* ZnSnO3 (amorphous), reaction Zn-O + NH3 → Zn-NH2 + H-O of one molecule with one Zn-O bond, at one 1.96 Å bond picked for a low product, with the attacked Zn bonded to 4 O, and the leaving O to 3 Zn and 1 Sn at angles of 98°, 109° and 148° to the bond: transition-state theory on r2SCAN+rVV10 (remark: not checked against measurements; a learned potential made the glass; other bonds change too; may be several orders of magnitude too high; the search is unsure in glasses with a metal; the attacked bond doesn't fully break; includes a lasting rearrangement of the glass; no tunnelling or back reaction) log10 of the number of reactions per bond per second at 25 °C when equilibrated with the gas at 1 bar -23.3
* monoclinic ZrO2 [P21/c], Nb on Zr's site next to a vacancy of O, charge -1, spin 1, on the O site with 4 Zr at a mean 2.21 Å, about C1 symmetry, nucleus: Nb with 6 O at 2.12 to 2.27 Å, part of the defect and with the most spin: DD-PBE0 on HSE06 geometries (remark: transition-metal guests' couplings missed their lab check; much of the isotropic part may be the PAW potential's error; the PAW potential put a test molecule's isotropic part far off; the orbital term is left out, and may be large) ⁹³Nb isotropic hyperfine coupling constant -169 MHz
* amorphous oxide of Ga and Zn in the atomic ratio 1:5, O atom (bonded to 2 Ga and 1 Zn at 1.85 to 1.97 Å), pristine, quenched model 5: HSE06 on r2SCAN geometries (remark: such values missed their lab check; a learned potential made the glass) ¹⁷O quadrupolar coupling constant C_Q 5.64 MHz
* reaction Ti(N(CH3)2)2Cl2* → Ti(CH3NCH2)(N(CH3)2)Cl2* + H* on Al-terminated γ-TiAl(110) precovered with 17.5 Al per nm², 1.37 nm² surface supercell: optB88-vdW//rev-vdW-DF2 (remark: the same calculation in rev-vdW-DF2 missed its lab check on clean surfaces' barriers; the barrier may be too high, as the path starts above the reactants' lowest state; the barrier may be too low, as DFT didn't follow the whole path) activation energy from the adsorbed reactant 0.82 eV, apparent activation barrier, referenced to the gas-phase reactant -0.82 eV, ΔΔE_TS (covered − clean, each vs. gas phase) 0.16 eV
* ZnGaInO4 [#10], Mg–vacancy defect pair (MgZn–VZn), ordered cations, spin moment of 1 μB in the +1 charge state and 0 μB in the 0 charge state: HSE06 + one-dimensional multiphonon theory (remark: one charge is never the lowest (negative U); near or past the s-wave limit, so it only shows fast capture; such values missed their lab check badly, and real capture can be far faster) hole trapping cross-section at 300 K, direct multiphonon mechanism, trap charge 0 before capture 4.2e-14 cm², hole trapping cross-section at 150 K, direct multiphonon mechanism, trap charge 0 before capture 6.7e-14 cm², hole trapping cross-section at 450 K, direct multiphonon mechanism, trap charge 0 before capture 3e-14 cm², nonradiative hole capture coefficient at 300 K, direct multiphonon emission, for a centre initially in charge state 0 3.4e-07 cm³/s, apparent activation energy E_σ for hole capture at charge 0, from the cross-section near 300 K -0.02 eV
* dissociation of adsorbed HCOOH into adsorbed HCOO and H on Rh(211) with 1.7 preadsorbed Cp ligands per nm², 1.78 nm² surface supercell: rev-vdW-DF2 (remark: this method missed its lab check on clean surfaces' barriers; the search may have missed a lower arrangement of the layer; any barrier to entering the layer is left out) apparent activation barrier, referenced to the gas-phase reactant -0.71 eV
* one Sc atom on free-standing single-layer 1T-PtSe2 with one Pt atom removed: rev-vdW-DF2 on r2SCAN+rVV10 geometries (remark: the same calculation in r2SCAN+rVV10 missed its lab check; may not be converged; the atom pulls one of the sheet's from its place; a much deeper state that heals the lattice may be missing) binding energy at the most stable site, relative to the free atom (positive = bound) 9.46 eV, ΔE_min (ref. adatom on pristine sheet) -5.23 eV
* gas-phase reaction between Zn(C2H5)2 and atomic Cl yielding Zn(CH3CH)(C2H5) and HCl by abstraction: CCSD(T)//ωB97X-D3(BJ) ΔH of reaction at 298 K -28.6 kJ/mol
* a parallel bilayer of GaS sliding from AbbA BccB to AbbA CaaC stacking, under a vertical pressure of 8 GPa, sites lettered from the bottom, anions in capitals: rev-vdW-DF2 (remark: not checked against measurements; this method probably binds layers somewhat too strongly) activation energy for interlayer sliding 73.63 meV per unit cell, area-normalised energy barrier to interlayer sliding 6.558 meV Å⁻²
* Pca2₁ Hf0.5Zr0.5O2 with 3.12% Ba on cation sites, compensated by vacancies on 1.56% of O sites, (111) epitaxial film, biaxial strain of -3%, alloy modelled by one Zr16Hf15BaO63 SQS, spatially uniform switching by oxygen transit through the metal planes, via Pbcm: HSE06 on r2SCAN+rVV10 geometries (remark: not checked against measurements) ferroelectric switching barrier 134.5 meV per formula unit
* amorphous InGaZnO_x (In/Ga/Zn molar ratio 1/3/2), O atom (bonded to 2 Ga and 1 Zn at 1.82 to 2.00 Å), pristine, quenched model 8: HSE06 on r2SCAN geometries (remark: such values missed their lab check; a learned potential made the glass) ¹⁷O quadrupolar coupling constant C_Q 5.82 MHz
* bare (11-20) face of 4H-SiC, N atom (in C4H12NSi; bonded to 2 C and Si, and to Si of the surface) of reacted SiMe3(NMe2) (split into C4H12NSi (on C and Si) and CH3 (on Si)), surface coverage 0.93 nm⁻²: r2SCAN+rVV10 (remark: other products may be lower) shortest N–C bond length 1.50 Å, maximum bond distance r_max(N–C) 1.51 Å, length of the N–Si bond 1.90 Å, adsorbate–substrate bond distance d(N–Si) 1.93 Å, height above the topmost non-hydrogen atom of the adsorbate-free surface 1.7 Å
* reaction of Al(CH3)(OH)2 with H2O to form Al(OH)3 and CH4 in the gas phase: transition-state theory with Eckart tunneling on PBE0-D3(BJ)//ωB97X-D3(BJ) (remark: the same calculation in ωB97M-V missed its lab check on rates) log10 rate constant (cm3 molecule-1 s-1, 100 °C, high-P limit) -12.7, log10 rate constant (cm3 molecule-1 s-1, 200 °C, high-P limit) -12.8, log10 rate constant (cm3 molecule-1 s-1, 300 °C, high-P limit) -12.9, log10 rate constant (cm3 molecule-1 s-1, 400 °C, high-P limit) -12.9
* interstitial W in PSG, P/Si = 0.125, charge: 0, configurational average over supercells: PBEsol on r2SCAN geometries (remark: not checked against measurements; the glass is a bond-switching model; a lower path may be missing) migration energy barrier to a distance of 10 Å, referenced to the lowest site 4.33 eV
* YAG (Y3Al5O12) [Ia-3d], Pd on Al's site, on the 16a site with 6 O neighbours at a mean 1.92 Å: G₀W₀@r2SCAN + r2SCAN relaxation energies (remark: less sure for a partly filled d or f shell; the host's gap may be too narrow; not converged with the cell's size; not checked against measurements) ε(1+/0) − E_v 3.31 eV
* interstitial Zn near the a-SiO2/a-InGaZnO4 interface (model 2), 0.7 Å into the amorphous SiO2 from interface 1, bonded to 4 O at charge +2, bonded to 4 O at charge 0, Fermi level at the VBM of amorphous InGaZnO4, against hcp Zn: r2SCAN (remark: one site in one model; includes a wider rearrangement of the stack; not checked against measurements) ΔH_f (q = +2) -4.01 eV, ΔH_f (q = 0) -0.27 eV
* monoclinic Ga2O3, Al–Mg defect pair (AlGa–MgGa), charge 0, spin 1/2, on the Ga site with 6 O at a mean 2.00 Å and the Ga site with 6 O at a mean 2.00 Å, about C1 symmetry, nucleus: Ga with 4 O at 1.81 to 1.93 Å, 1.93 Å from the atom with the most spin: DD-PBE0 on HSE06 geometries e²qQ/h for ⁶⁹Ga 35.6 MHz, net unpaired spin inside the atomic Voronoi polyhedron -0.006 electrons
* AlI3* on Al3Ta(110) (Al-terminated) with 17.9 Ta per nm² pre-adsorbed, 1.4 nm² surface supercell: rev-vdW-DF2 (remark: an adsorbed state may be short-lived; it may split as it lands) d_min(Al–Ta), adsorbate Al to surface Ta 2.76 Å, d_min(I–Ta), adsorbate I to surface Ta 2.88 Å, longest Al-I bond length in the adsorbate 2.80 Å
* Ge dangling bond backed by two Si and one Ge near the interface of SiO2 on relaxed Si0.25Ge0.75(001), 0.9 Å into the Si0.25Ge0.75 from interface 1, total charge 0, reaction: Ge-H → H in one of that atom's back bonds: RPBE + transition-state theory with a kT/h prefactor (remark: one path at one site in one model; the products have a lower arrangement; the same calculation in HSE06 missed its lab check) zero-point-corrected log10 of the reverse reaction rate in s⁻¹ at 125 °C 10.1, zero-point-corrected log10 of the reverse reaction rate in s⁻¹ at 400 °C 11.5
* H2O2-induced oxidation in water of the In–P linkage in an In(OH)2(H2O)–PH2 cluster representing InP, extra explicit H2O: 3, etchant: 1 mol/L, reaction type: multistep oxidation: ωB97M-V/SMD//B3LYP-D4 (remark: this method missed its lab check; includes the metal's uptake of water; the metal may hold too few waters) ΔE_elec(TS4), 2 H transfers, referenced to separated reactants -343.9 kJ/mol, electronic energy of the fifth saddle point (breaking of the indium–phosphorus bond) measured from the separated-reactant limit -362.5 kJ/mol
* gaseous OsBr2, name: osmium dibromide: binary-encounter-Bethe (BEB) theory on G0W0 levels//ωB97X-D3(BJ) (remark: not checked against measurements) total electron-impact ionization cross section at 70 eV 14.4 Å², total electron-impact ionization cross section at 100 eV 13.5 Å², total electron-impact ionization cross section at 200 eV 10.3 Å², total electron-impact ionization cross section at 500 eV 5.89 Å², total electron-impact ionization cross section at 1000 eV 3.53 Å²
* product adduct Zr(N(CH3)2)3I···HN(CH3)2 of the gas-phase protolysis of Zr(N(CH3)2)4 by HI, S = 0: ωB97X-D3(BJ) interatomic distance R(Zr-N) for the bond cleaved during the reaction 2.52 Å, Mayer bond order (MBO) of the Zr–N bond cleaved during the reaction 0.27, interatomic distance R(H-I) for the bond cleaved during the reaction 3.22 Å, Mayer bond order (MBO) of the H–I bond cleaved during the reaction 0.00, Zr-I bond distance (bond that forms during the reaction) 2.80 Å, Mayer bond index of the Zr-I bond that the reaction creates 0.92
* gas-phase dissociative electron attachment e⁻ + ZrH(vinyl)3 → Zr(vinyl)3⁻ (rearranged) + H: B2GP-PLYP-D3(BJ)//ωB97X-D3(BJ) (remark: not checked against measurements; a ground state's spin is unsure) E_th (thermochemical, 0 K) 2.46 eV
* N adatom on freestanding monolayer 1T-PtS2: HSE06 (remark: the same atoms are lower as another defect; not checked against measurements) binding energy of the free neutral atom to the sheet (positive if bound) 2.00 eV
* entrance-channel complex of the gas-phase WH2F4 + AlH3 → WH3F3 + AlH2F exchange reaction, S = 0: ωB97M-V//ωB97X-D3(BJ) (remark: not checked against measurements) relative enthalpy ΔH at 298 K (isolated reactants taken as zero) -106.9 kJ/mol
* loss of one O atom from adsorbed CH3C(N)NCH2O to the Cu(111) surface, leaving CH3C(N)NCH2* and O*: optB88-vdW//rev-vdW-DF2 (remark: not checked against measurements) surface reaction energy ΔE, each adsorbate in its own cell 0.53 eV
* reaction HF* → F* + H* on Si-terminated PtSi(011) (axes b < a < c) precovered with 5.7 F per nm², 1.58 nm² surface supercell: optB88-vdW//rev-vdW-DF2 (remark: not checked against measurements; the surface itself rearranges; the layer rearranges into a lower form than its reference; an adsorbed state may be short-lived) surface reaction energy ΔE, each adsorbate in its own cell -0.50 eV
* α-Al2O3 [#167], Y–O defect pair (Y(Al)–O(i)), energetically preferred configuration in each charge state: HSE06 (remark: the supercell may bias an open shell's anisotropy; not checked against measurements) ΔE_f (q = +2, E_F = E_VBM) at a hydrostatic volume change ΔV/V_0 = -1.5% 592 meV, ΔE_f (q = +2, E_F = E_VBM) at a hydrostatic volume change ΔV/V_0 = +1.5% -583 meV, change in defect formation energy at -2% biaxial strain in the (001) plane for charge state +2, with the Fermi level at the VBM 1606 meV, change in defect formation energy at +2% biaxial strain in the (001) plane for charge state +2, with the Fermi level at the VBM -1149 meV, formation energy at -1% strain under [100] uniaxial stress relative to the unstrained crystal, charge state +2, energetically most favourable orientation, Fermi level at the valence band maximum 231 meV, formation energy at +1% strain under [100] uniaxial stress relative to the unstrained crystal, charge state +2, energetically most favourable orientation, Fermi level at the valence band maximum -265 meV
* diamond-cubic Ge [#227], P–vacancy pair (PGe–VGe), at the measured lattice, charge 0, spin 1/2, about Cs symmetry, nucleus: Ge with 3 Ge at 2.47 to 2.56 Å, 3.51 Å from the atom with the most spin, mean of 2 alike: HSE06 (remark: probably depends on the cell's size; sensitive to the k-mesh; the isotropic part lacks core polarization) a_iso(⁷³Ge) -32.4 MHz, ⁷³Ge axial hyperfine parameter b (defined by A∥ = a + 2b) -1.70 MHz
* ordered Hf0.5Zr0.5O2 [#7], Sc incorporated on the Hf sublattice (ScHf), M_tot = 1 μ_B at q = 0, M_tot = 0 μ_B at q = -1: HISS + one-dimensional multiphonon theory with HSE06 coupling (remark: the same atoms are lower as another defect; the host also self-traps holes; near or past the s-wave limit, so it only shows fast capture; such values missed their lab check badly, and real capture can be far faster) hole trapping cross-section at 300 K, direct multiphonon mechanism, trap charge -1 before capture 4.6e-13 cm²
* bond-breaking step CH3OH* → CH2OH* + hydrogen adatom on ruthenium (0001) with a preadsorbed PF3 density of 2.9 nm⁻², 1.02 nm² surface supercell: RPBE//rev-vdW-DF2 activation energy from the adsorbed reactant 0.98 eV, reverse barrier height, E_b,rev, from products at infinite separation on the surface 0.75 eV, ΔΔE_TS (covered − clean, each vs. gas phase) 0.01 eV
* crystalline Si3Ge (P-4m2) with 3.8×10²⁰ cm⁻³ of Pb impurities at 1.04% Si-site occupancy, ordered alloy host, neutral dopants in a periodic supercell, site with 2 Si and 2 Ge neighbors, lattice fixed at undoped r2SCAN values, C_2v site, without spin-orbit coupling: LAK on r2SCAN geometries (remark: the same calculation in HSE06 missed its lab check; another form is close in energy, and other methods may prefer it) theoretical doping-induced band gap change between the host-like band edges -0.045 eV